{"formula": "Ir", "case": "diffusion of interstitial boron, path: the lowest for long-range travel", "xc": "RPBE", "remark": "the same calculation in PBEsol missed its lab check", "pressure derivative of the migration barrier, dE_m/dP [Å^3]": 3.3, "strain derivative of the migration barrier for biaxial strain in the (111) plane (tensile positive), minimum over orientations [meV/%]": -297, "dE_m/dε for in-plane biaxial strain, (111) plane (ε > 0 in tension, max. over orientations) [meV/%]": -37, "strain derivative of the migration barrier for uniaxial stress along [100] (tensile strain positive) [meV/%]": -30}
{"formula": "4H-SiC", "sg": "#186", "case": "diffusion of interstitial palladium, path: the lowest for long-range travel within one plane, charge 0", "xc": "DFT (PBEsol)", "remark": "a rival form or path lies close; not checked against measurements", "pressure derivative of the migration barrier, dE_m/dP [Å^3]": 2.6, "slope of migration energy vs. tensile biaxial strain in the (001) plane [meV/%]": -33, "lowest (signed) strain coefficient of the migration energy among orientations, under uniaxial tension along [100] [meV/%]": -112, "(∂Em/∂ε)_max over orientations, uniaxial stress along [100], tension positive [meV/%]": 124}
{"formula": "o-HfO2", "sg": "#29", "case": "diffusion of the Si_Hf-V_Hf complex, path: the lowest for long-range travel along one line, charge -4", "xc": "hybrid DFT (HSE06)", "remark": "a rival form or path lies close; not checked against measurements", "pressure derivative of the migration barrier, dE_m/dP [Å^3]": -7.2, "slope of migration energy vs. tensile biaxial strain in the (001) plane [meV/%]": 200, "strain derivative of the migration barrier for uniaxial stress along [100] (tensile strain positive) [meV/%]": 7}
{"formula": "cubic Y2O3", "sg": "Ia-3", "case": "Na migration by the interstitial mechanism, path: the lowest for long-range travel, charge +1", "xc": "hybrid DFT (HSE06)", "remark": "a rival form or path lies close; not checked against measurements", "pressure derivative of the migration barrier, dE_m/dP [Å^3]": 3.8, "strain derivative of the migration barrier for biaxial strain in the (001) plane (tensile positive), minimum over orientations [meV/%]": -51, "dE_m/dε for in-plane biaxial strain, (001) plane (ε > 0 in tension, max. over orientations) [meV/%]": -15, "lowest (signed) strain coefficient of the migration energy among orientations, under uniaxial tension along [110] [meV/%]": -61, "(∂Em/∂ε)_max over orientations, uniaxial stress along [110], tension positive [meV/%]": 38}